Calculated properties

At the DFT-PBE level, a (101̄0)-oriented Ni₆AuCu₂Sn₃ surface in No. 164 (t_film = 3.6 Å) shows a theoretical band gap of 0.0 eV.

At the DFT (LDA) level, AlNbO₄ in No. 4 shows a theoretical band gap of 2.5 eV.

At the DFT-r2SCAN level, TlGaTeSe in No. 46 shows a theoretical band gap of 0.8 eV.

According to DFT-HSE06, Sr₂HfSnO₆ in No. 87 has a theoretical band gap of 5.9 eV.

At the HSE03 level, a (1 1 0)-oriented YScN₂ surface in No. 123 (t_film = 4.7 Å) shows a theoretical band gap of 1.2 eV.

At the DFT-HSE06 level, Hf2GeN2O3 in Cmc21 shows a theoretical band gap of 3.3 eV.

At the DFT-PBEsol level, the (10-10) surface of PdCo2Si6 in P-3m1 (13.1 Å film) shows a theoretical band gap of 0.0 eV.

At the PBEsol0 level, Pb₃SnTe₃S in No. 123 shows a theoretical band gap of 1.1 eV.